DFT results

formula  symmetry  theory  result
Ba3BeCl18Zr6  R-3c  r2SCAN+rVV10  ΔE_f -2.3 eV per atom
As3BiLa6P2  C2/m  r2SCAN+rVV10  average QTAIM charge of La 1.67 e; average QTAIM charge of Bi -1.46 e; average QTAIM charge of As -1.68 e; average QTAIM charge of P -1.75 e
AmO6PdSr2  P2_1/c  r2SCAN meta-GGA  O 2p orbital occupancy per atom 4.9; normalized first moment of the occupied O 2p projected density of states about E_F -3.46 eV
Ag3Br6Gd  C2  r2SCAN+rVV10  ΔE_f -1.1 eV per atom
Ag2CrO4  Pnma  r2SCAN meta-GGA  m_e* along c 3.0 m_0; b-axis electron effective mass 6.1 m_0; effective electron mass in the a direction 17 m_0
AmClCu6O8  Fm-3m  r2SCAN+U  DOS at the Fermi level 0.15 per eV per atom
Ni2Pt9Ag  P4/mmm  r2SCAN meta-GGA  ΔE_f -0.1 eV per atom
Au5CaMg4  P4/mmm  r2SCAN meta-GGA  bulk modulus B_0 83 GPa